Simulation summary

When one impact of a neutral 5 eV H atom on Cl-terminated Si(100)-(2×1) (one Cl per dimer atom) (incident along the normal, on a line that passes 1.91 Å from Si 1.2 Å below the top and 0.14 Å from Si 2.5 Å below the top, slab at 0 K, at the moment of the greatest force on the projectile) is calculated with r2SCAN+rVV10 on r2SCAN geometries (remark: not checked against measurements; one trajectory, not a mean), the PE vs. resting slab + distant projectile is 4.75 eV.

We ran DFT-r2SCAN on one impact of a neutral 15 eV He atom on clean (100)-oriented tungsten surface (incident along the normal, on a line that passes 1.45 Å from W at the top and 1.70 Å from W at the top, slab at 0 K, at the moment of the greatest force on the projectile) (remark: not checked against measurements; one trajectory, not a mean) and found that its PE vs. resting slab + distant projectile is 13.53 eV.